Simulation summary

[RPA+ on HSE06's orbitals] 4H-silicon carbide, migration of the Sb interstitial, +3 charge state (remark: this method missed its lab check): migration energy barrier Em within the (0 0 1) plane = 3.81 eV
[r²SCAN] manganese tetraphosphide(1 1 0) surface (space group Cc, no. 9), top layer half a plane of P, then P and P: work function = 5.2 eV
[r2SCAN+U] GaCrSnO₆ (space group P4₂nm, no. 102): on-site magnetic moment m_Cr = 1.15 Bohr magnetons
[r2SCAN with HSE06 band edges] ordered Mg₀.₈Zn₀.₂O (space group C2/m, no. 12), Cl-on-O substitution, 4i site, fractional coordinates 0.4, 0, 0.1, growth regime where this defect forms most readily (remark: further charges may be stable): defect formation energy at mid-gap = 2.58 eV
[r2SCAN with HSE06 band edges] SrAgScSe3 (space group Pnma), Se vacancy, site 4c at 0.12 0.25 0.87, in the growth that favours it most (remark: further charges may be stable): defect formation energy at mid-gap = 1.67 eV
[r2SCAN+U] CaFeGaO₄(0 0 1) surface (space group Cmcm, no. 63), top layer half a plane of CaO₂, then FeGaO₂, CaO₂, FeGaO₂, CaO₂, FeGaO₂, CaO₂ and FeGaO₂: outward relaxation of surface O atoms relative to the slab center = -0.60 Å, outward relaxation of surface Ca atoms relative to the slab center = -0.10 Å
[PBE0] monoclinic hafnium oxide, defect pair of a Lu-on-Hf substitution and an Y-on-Hf substitution (remark: the host may rearrange around Lu_Hf–Y_Hf(+2); the host may rearrange around Lu_Hf–Y_Hf(+1)): (2+/+) charge transition level above the VBM = 0.61 eV
[r2SCAN+rVV10] CsHg2PuBr8 (space group P-1): ΔEf = -1.2 eV per atom